crystal	space group	case	method	cell volume per atom [Å^3/atom]
NaAgTe	F-43m	spin-unpolarized	r2SCAN+rVV10	25.0
PbHg7Cd24Se32	P-43m	-	r2SCAN+rVV10	28.8
Cu2MgSiSe3S	Pmn21	-	DFT-r2SCAN	21.1
Ti3Si	P42/n	-	DFT-r2SCAN	16.4
TiNb2Te6	C2/m	-	r2SCAN+D4	27.7
ScMg2Au3	P-3m1	-	DFT-r2SCAN	18.1
double perovskite Cs2BiCuCl6	-	-	r2SCAN+rVV10	28.2
Pt4Cu3Sn	I4/mmm	-	DFT-r2SCAN	14.4
Hf5ZrN6	C2/m	-	DFT-r2SCAN	11.7
CuSbSe	Pnma	-	DFT-r2SCAN	24.8
SrBi2Te4	R-3m	-	r2SCAN+rVV10	35.9
CoAl6Pb2	P-62m	-	DFT-r2SCAN	19.5